DFT results

With r2SCAN ΔSCF on r2SCAN+rVV10 geometries, we obtain for a surface As atom (bonded to 3 Ga, and to Si of the adsorbate; 0.4 Å below the adsorbate-free surface's top heavy atom) beside reacted SiCl4 (split into Cl3Si (on As) and Cl (on Ga)) on clean (110) surface of GaAs (θ = 0.74 nm⁻²) (remark: its lab check passed, but had no case like this; its calibration, in a metal, may not carry over; other products may be lower) an As 3d5/2 core-electron binding energy (CEBE) from the adsorbate-free substrate's vacuum level on a scale anchored to one measured line of 46.34 eV.